Crystal	System	Method	Remark	Result
amorphous InGaZnO_x (In/Ga/Zn molar ratio 2/1/1)	In atom (neighbours O at 2.08, 2.12, 2.14, 2.18, 2.38 and 2.49 Å; nearest metal Ga at 3.06 Å; 2.59 Å from the defect) at interstitial H (charge +1; as a hydroxyl; nearest metals Zn at 2.6 Å, In at 2.6 Å, In at 2.6 Å, Zn at 3.0 Å and Ga at 3.0 Å)	r2SCAN	such values missed their lab check, which had only other elements; a learned potential made the glass	¹¹⁵In quadrupolar coupling constant C_Q 290 MHz; asymmetry η_Q of the quadrupole coupling tensor 0.56
amorphous In-Ga-Zn oxide (In:Ga:Zn = 4:1:1)	In atom (neighbours O at 2.07, 2.11, 2.13, 2.19 and 2.27 Å; nearest metal In at 3.13 Å; 3.12 Å from the defect) at interstitial H (charge +1; as a hydroxyl; nearest metals In at 2.7 Å, In at 2.8 Å, In at 2.9 Å, In at 3.0 Å and In at 3.1 Å)	HSE06 on r²SCAN geometries	such values missed their lab check, which had only other elements; a learned potential made the glass; includes a lasting rearrangement of the glass	¹¹⁵In quadrupolar coupling constant C_Q 311 MHz; asymmetry η_Q of the quadrupole coupling tensor 0.66
amorphous InGaZnO_x (In/Ga/Zn molar ratio 4/2/3)	In atom (bonded to 5 O at 2.06 to 2.41 Å), defect-free, melt-quenched sample 6	LAK on r²SCAN geometries	such values missed their lab check, which had only other elements; a learned potential made the glass	¹¹⁵In quadrupolar coupling constant C_Q 156 MHz
amorphous InGaZnO_x (In/Ga/Zn molar ratio 1/2/1)	In atom (bonded to 5 O; 3.52 Å from the defect) at interstitial H (charge -1; as a hydroxyl; nearest metals Ga at 2.5 Å, Ga at 2.6 Å, Zn at 2.6 Å, In at 2.8 Å and Ga at 2.8 Å)	HSE06 on r²SCAN geometries	such values missed their lab check, which had only other elements; a learned potential made the glass; it may ionize in a larger cell; metals trap two of the electrons, and in HSE06 such forms are almost never as stable as charge +1	¹¹⁵In quadrupolar coupling constant C_Q 284 MHz
amorphous InGaZnO_x (In/Ga/Zn molar ratio 1/1/4)	In atom (bonded to 6 O; 3.92 Å from the defect) at an O vacancy holding one H (charge -1; as H on metal; the missing O was bonded to 1 In and 3 Zn; nearest metals Zn at 1.6 Å, Zn at 1.8 Å, In at 2.0 Å, Zn at 2.1 Å and Zn at 3.5 Å)	r2SCAN	such values missed their lab check, which had only other elements; a learned potential made the glass; it may ionize in a larger cell; metals trap two of the electrons, and in HSE06 such forms are almost never as stable as charge +1	¹¹⁵In quadrupolar coupling constant C_Q 90 MHz; asymmetry η_Q of the quadrupole coupling tensor 0.15
a-InGaZnO4 (cooling rate 270 K/ps)	In atom (bonded to 5 O; 3.81 Å from the defect) at an O vacancy holding one H (charge +1; as H on metal; the missing O was bonded to 2 In, 1 Ga and 1 Zn; nearest metals Ga at 1.8 Å, In at 2.2 Å, In at 2.3 Å, Zn at 2.4 Å and In at 3.6 Å)	LAK on r²SCAN geometries	such values missed their lab check, which had only other elements; a learned potential made the glass; the sign means little, as η is near 1	¹¹⁵In quadrupolar coupling constant C_Q 238 MHz
In2O3 (amorphous)	In atom (bonded to 5 O; 3.88 Å from the defect) at an O vacancy holding one H (charge +1; as H on metal; the missing O was bonded to 3 In; nearest metals In at 2.2 Å, In at 2.2 Å, In at 2.3 Å, In at 3.8 Å and In at 3.8 Å)	r2SCAN	such values missed their lab check, which had only other elements; a learned potential made the glass; the sign means little, as η is near 1	¹¹⁵In quadrupolar coupling constant C_Q 89 MHz; asymmetry η_Q of the quadrupole coupling tensor 0.95
amorphous oxide of In and Ga in the atomic ratio 1:1	In atom (bonded to 6 O; 3.91 Å from the defect) at an O vacancy holding one H (charge +1; as H on metal; the missing O was bonded to 1 In and 3 Ga; nearest metals Ga at 1.8 Å, In at 2.0 Å, Ga at 2.5 Å, Ga at 2.7 Å and Ga at 3.0 Å)	HSE06 on r²SCAN geometries	such values missed their lab check, which had only other elements; a learned potential made the glass	¹¹⁵In quadrupolar coupling constant C_Q 224 MHz
amorphous oxide of In and Zn in the atomic ratio 2:1	In atom (bonded to 5 O; 2.83 Å from the defect) at interstitial H (charge -1; as H on metal; nearest metals Zn at 1.7 Å, In at 2.0 Å, Zn at 2.7 Å, In at 2.8 Å and In at 3.2 Å)	LAK on r²SCAN geometries	such values missed their lab check, which had only other elements; a learned potential made the glass; usually not the lowest form at this charge; the sign means little, as η is near 1	¹¹⁵In quadrupolar coupling constant C_Q 149 MHz
amorphous InGaZnO_x (In/Ga/Zn molar ratio 3/1/2)	In atom (bonded to 5 O; 3.73 Å from the defect) at an O vacancy (charge +2; the missing O was bonded to 3 In and 1 Ga; nearest metals Ga at 2.2 Å, In at 2.3 Å, In at 2.4 Å, In at 2.5 Å and Zn at 3.2 Å)	r2SCAN	such values missed their lab check, which had only other elements; a learned potential made the glass	¹¹⁵In quadrupolar coupling constant C_Q 220 MHz; asymmetry η_Q of the quadrupole coupling tensor 0.79
amorphous InGaZnO_x (In/Ga/Zn molar ratio 2/2/1)	In atom (bonded to 6 O at 2.12 to 2.46 Å), defect-free, melt-quenched sample 4	r2SCAN	such values missed their lab check, which had only other elements; a learned potential made the glass	¹¹⁵In quadrupolar coupling constant C_Q 206 MHz; asymmetry η_Q of the quadrupole coupling tensor 0.49
amorphous InGaZnO_x (In/Ga/Zn molar ratio 5/1/6)	In atom (bonded to 5 O; to 6 O without the defect; 3.26 Å from the defect) at interstitial H (charge -1; as a hydroxyl; nearest metals Zn at 2.3 Å, Zn at 2.4 Å, Zn at 2.8 Å, Zn at 2.8 Å and In at 2.8 Å)	r2SCAN	such values missed their lab check, which had only other elements; a learned potential made the glass; it may ionize in a larger cell; metals trap two of the electrons, and in HSE06 such forms are almost never as stable as charge +1; includes a lasting rearrangement of the glass	¹¹⁵In quadrupolar coupling constant C_Q 289 MHz; asymmetry η_Q of the quadrupole coupling tensor 0.51
amorphous In-Ga-Zn oxide (In:Ga:Zn = 1:3:2)	In atom (bonded to 5 O at 2.00 to 2.24 Å), defect-free, quenched sample 2	LAK on r²SCAN geometries	such values missed their lab check, which had only other elements; a learned potential made the glass	¹¹⁵In quadrupolar coupling constant C_Q -255 MHz
amorphous InGaZnO_x (In/Ga/Zn molar ratio 1/3/6)	In atom (bonded to 6 O; 3.78 Å from the defect) at an O vacancy (charge 0; the missing O was bonded to 1 Ga and 3 Zn; nearest metals Zn at 1.5 Å, Zn at 1.6 Å, Zn at 1.9 Å, Ga at 2.6 Å and Zn at 3.1 Å)	LAK on r²SCAN geometries	such values missed their lab check, which had only other elements; a learned potential made the glass; includes a lasting rearrangement of the glass	¹¹⁵In quadrupolar coupling constant C_Q -126 MHz
amorphous In-Ga-Zn oxide (In:Ga:Zn = 3:1:1)	In atom (bonded to 5 O at 2.07 to 2.32 Å), defect-free, quenched sample 4	r²SCAN with semicore states	such values missed their lab check, which had only other elements; a learned potential made the glass; the sign means little, as η is near 1	¹¹⁵In quadrupolar coupling constant C_Q 218 MHz
amorphous InGaZnO_x (In/Ga/Zn molar ratio 10/1/1)	In atom (bonded to 6 O; 3.99 Å from the defect) at an O vacancy holding one H (charge +1; as H on metal; the missing O was bonded to 3 In; nearest metals In at 2.0 Å, In at 2.3 Å, In at 2.4 Å, In at 3.1 Å and In at 3.6 Å)	r2SCAN	such values missed their lab check, which had only other elements; a learned potential made the glass	¹¹⁵In quadrupolar coupling constant C_Q 134 MHz; asymmetry η_Q of the quadrupole coupling tensor 0.47
amorphous oxide of In and Zn in the atomic ratio 1:2	In atom (bonded to 5 O and 1 H; to 5 O without the defect; 1.96 Å from the defect) at interstitial H (charge -1; as H on metal; nearest metals Zn at 1.6 Å, In at 2.0 Å, Zn at 2.3 Å, Zn at 2.8 Å and In at 3.3 Å)	HSE06 on r²SCAN geometries	such values missed their lab check, which had only other elements; a learned potential made the glass; usually not the lowest form at this charge	¹¹⁵In quadrupolar coupling constant C_Q 165 MHz
amorphous oxide of In and Ga in the atomic ratio 1:2	In atom (bonded to 6 O at 2.12 to 2.29 Å), defect-free, melt-quenched sample 2	r²SCAN with semicore states	such values missed their lab check, which had only other elements; a learned potential made the glass	¹¹⁵In quadrupolar coupling constant C_Q 222 MHz
amorphous oxide of In and Ga in the atomic ratio 2:1	In atom (bonded to 5 O at 2.06 to 2.26 Å), defect-free, melt-quenched sample 2	r²SCAN with semicore states	such values missed their lab check, which had only other elements; a learned potential made the glass; the sign means little, as η is near 1	¹¹⁵In quadrupolar coupling constant C_Q 317 MHz
amorphous oxide of In and Zn in the atomic ratio 1:3	In atom (bonded to 5 O at 2.04 to 2.46 Å), defect-free, melt-quenched sample 2	LAK on r²SCAN geometries	such values missed their lab check, which had only other elements; a learned potential made the glass	¹¹⁵In quadrupolar coupling constant C_Q -213 MHz